Computed values

* elemental silicon-I, Bi_{Si} center, charge 0, spin 1/2, about Td symmetry, nucleus: Si with 4 Si at 2.36 Å, 5.91 Å from the atom with the most spin, mean of 24 alike: r2SCAN on HSE06 geometries (remark: the cell is far too small for this state; rough, as it's sensitive to the k-mesh; the isotropic part lacks core polarization) ²⁹Si isotropic hf coupling (A_xx + A_yy + A_zz)/3 -6.64 MHz, b(²⁹Si) (A∥ = a + 2b) -0.17 MHz
* β-carborundum, Ag_{Si} center, 3C polytype, charge -1, spin 1, about C3v symmetry, nucleus: Si with 4 C at 1.84 to 1.90 Å, 1.84 Å from the atom with the most spin, mean of 6 alike: HSE06 (remark: the isotropic part lacks core polarization) ²⁹Si isotropic hf coupling (A_xx + A_yy + A_zz)/3 8.04 MHz, b(²⁹Si) (A∥ = a + 2b) -0.30 MHz